At the r2SCAN+U level, Sr₂CuTeO₆ (#87) shows a density of 6.11 g/cm³ and a formation energy with respect to competing phases of -12 meV atom⁻¹.
At the r2SCAN level, Sc4GaS3 (Pm-3m) shows a density of 3.87 g/cm³, a formation energy with respect to competing phases of 33 meV atom⁻¹ and a N(EF) of 0.31 per eV per atom.
At the r2SCAN level, NbZn₂Ga (#131) shows a density of 8.14 g/cm³, a formation energy with respect to competing phases of -25 meV atom⁻¹, a cohesive energy (E_coh) of 3.37 eV per atom and a N(EF) of 0.21 per eV per atom.
At the r2SCAN+rVV10 level, VTcS₄ (#57) shows a density of 4.44 g/cm³ and a cohesive energy (E_coh) of 4.94 eV per atom.